Simulation summary

r2SCAN, from the optical spectrum predicts that MgNiGe in Pnma, No. 62 has a Drude plasma frequency of 4.61 eV.
isotropic Eliashberg theory in r2SCAN gives V3GaC2 in P63/mmc, No. 194 a Tc from the isotropic Eliashberg equations using r2SCAN with any SOC correction applied of 0.2 K.
GGA-PBEsol predicts that Sr4PtCu3 in Pmm2, No. 25 has a formation energy from the elements of -0.2 eV per atom.
r2SCAN meta-GGA gives Sc2Zr5O13 in P1, No. 1 a bulk modulus K of 207 GPa.